In2AlP2As in Imm2 was studied in PBE+D3(BJ) (remark: doubtful: it includes the strain energy of another functional's geometry), where its formation energy equals -0.31 eV/atom.

Experimentally, Na2ZnO2 (phase not stated) has a formation enthalpy of -188 kcal/mol (298 K). Na2ZnO2 in Ibam was studied in LDA, where its formation energy equals -1.65 eV/atom.